{"formula": "trigonal W3MoS3Se5", "sg": "P3m1", "case": "under 1.5 GPa", "xc": "GFN1-xTB (tight binding)", "remark": "without LO-TO splitting", "highest optical phonon frequency at Γ [1/cm]": 422}
{"formula": "Ti3TaSe6Te2", "sg": "P2/m", "xc": "r2SCAN+rVV10", "V/N [A^3/atom]": 23.4}
{"formula": "tetragonal ScZrAu6", "sg": "P4/mmm", "xc": "r²SCAN", "density ρ [g/cm^3]": 14.73, "nearest-neighbor distance averaged over all atoms [Å]": 2.961, "unit-cell edge length a [Å]": 5.991, "c lattice constant [Å]": 4.139, "⟨d_NN⟩ (Au site, 12-fold coordination) [Å]": 2.973}
{"formula": "tetragonal FeNiZn2", "sg": "P4/mmm", "xc": "MS-PBEl", "V/N [A^3/atom]": 12.1}
{"formula": "HfMg5", "sg": "Cmmm", "xc": "PET-MAD-S 1.6 (machine-learned potential)", "ΔE_f [eV atom⁻¹]": 0.11}
{"formula": "cubic HfZr3N", "sg": "Pm-3m", "xc": "r²SCAN", "Poisson's ratio (Hill)": 0.269, "longitudinal acoustic velocity (polycrystalline average) [km/s]": 5.472, "speed of sound (shear waves, polycrystal) [km/s]": 3.079, "Debye temperature from elastic wave velocities [K]": 383.2}
{"formula": "TlBi", "sg": "P4/mmm", "xc": "PBEsol+D3", "density of states within about 0.4 eV of the Fermi energy [states/eV per atom]": 0.507}
{"formula": "hexagonal ScMnPb", "sg": "P6_3/mmc", "xc": "HISS", "remark": "doubtful; without LO-TO splitting", "highest optical phonon frequency at Γ [1/cm]": 194}